{"compound": "monoclinic Mn2FePtNi8", "space_group": "#8", "method": "DFT-PBEsol", "shortest distance from Pt to its first shell of neighbours [Å]": 2.508, "longest distance from Pt to its first shell of neighbours [Å]": 2.569}
{"compound": "L12 PtNi3", "system": "ε_biax = +2% in the (111) plane, all other strains zero", "method": "DFT-PBEsol", "mean distance to the nearest neighbour [Å]": 2.562, "shortest distance from Pt to its first shell of neighbours [Å]": 2.562, "longest distance from Pt to its first shell of neighbours [Å]": 2.596}
{"compound": "trigonal Pt2Ni3In4", "space_group": "#156", "method": "DFT-HSE06", "calculated band gap [eV]": 0.00}
{"compound": "rhombohedral RuCo3Ni3", "space_group": "#160", "method": "DFT-PBEsol", "volume [Å³ per atom]": 10.9}